[scalar-relativistic r2SCAN] krypton–niobium neutral-atom pair in isolation, lowest electronic state obtained, classical binary collision, repulsive part of the potential only, krypton on niobium at rest, incident energy in the lab frame (remark: not checked against measurements): nuclear stopping cross section at 190 eV = 474 eV Å², nuclear stopping cross section at 571 eV = 869 eV Å², nuclear stopping cross section at 1902 eV = 1510 eV Å², nuclear stopping cross section at 5706 eV = 2370 eV Å²
[r2SCAN+rVV10] SiHMe3 adsorbed on TiN(111), with a full layer of O in the places of the next N, and H on one O in three, intact molecule, surface coverage 1.08 nm^-2 (remark: an idealized termination): net QTAIM charge of the adsorbate = 0.02 e, adsorption-induced work function change = 0.21 eV
[r2SCAN with HSE06 band edges] monoclinic ZrO2 [P21/c, #14], selenium dopant on an oxygen site, Wyckoff 4e, first shell of 3 Zr + 1 O, mean neighbour distance 2.21 Å, at the chemical-potential limit most favourable to the defect (Se: -1.51 eV, O: -4.76 eV, zero = pure element) (remark: not checked against measurements): formation energy with the Fermi level at midgap = 3.06 eV
[RPBE//rev-vdW-DF2] decomposition of adsorbed CCC to adsorbed C2 and adsorbed atomic carbon on Al/Ir-terminated IrAl(110): ETS − EIS, with the adsorbed reactant as initial state = 1.40 eV
[CCSD(T)//ωB97X-D3(BJ)] the gas-phase dissociative electron attachment e⁻ + SiCl2(SH) → SiCl(SH)⁻ + Cl (remark: not checked against measurements): thermodynamic threshold (T = 0 K) = 1.80 eV
[r2SCAN-D4//ωB97X-D3(BJ)] gaseous YHCl2, name: dichlorohydridoyttrium (remark: not checked against measurements): first vertical ionization energy = 9.78 eV, AIE = 9.24 eV, vertical EA = 1.27 eV, adiabatic electron affinity EA_ad = 1.37 eV, E(neutral) − E(anion) at the anion's equilibrium geometry = 1.49 eV
[a collision-limit estimate on PBE0-D3(BJ) with Lindemann falloff] gas-phase reaction MoOF → MoF + O (remark: not checked against measurements): common logarithm of an upper bound to k in s⁻¹ at 300 °C, N2 bath gas at 100 Pa = -44.9
[r2SCAN] interstitial N at the coincidence interface of tetragonal MoSi2(110) with Ti(0001), lowest-energy interstitial site, 1 solute atom per 0.71 nm², 4:9 surface-cell match, 0.1° rotation, Ti strains of 2.8% and 2.5% (remark: not checked against measurements; an idealized interface, with no sites tried inside the Ti): E_seg relative to a bulk MoSi2 interstitial site (negative = bound) = -5.75 eV
[HSE06 at r2SCAN's lattice] wurtzite ZnO [P63mc], Al on Zn's site next to N on O's site, charge 0, Cs symmetry: d(Al–N) at the defect = 1.805 angstrom
[PW6B95-D3(BJ)//ωB97X-D3(BJ)] gaseous Ir(SiH2Cl)Cl2 (remark: the singlet is spin-contaminated, so the true gap may be twice this; strong spin-orbit coupling is left out): ΔE(triplet → singlet) = 18.3 kJ/mol
[RPBE] Ru/Ti(0001) (single adatom, 3% biaxial tensile strain) (remark: not checked against measurements): adatom migration barrier for hopping in the most favorable direction = 0.236 eV, barrier for replacement of a surface-layer atom by the adatom (exchange process) = 1.133 eV
[HSE06-D3(BJ)//r2SCAN+rVV10] otherwise clean Si(001)-2×1, with its top layer of Ge, reaction GeH2* → Ge* + H2(g) (elimination from an adsorbed fragment; the group's H leaves with one of its own H atoms) bridging neighbouring atoms of two dimers in one row (Ge and Ge), 2.36 nm² cell (remark: not checked against measurements; other bonds change too; the surface rearranged as it relaxed): activation energy = 1.19 eV, reverse activation energy from the adsorbed products = 0.98 eV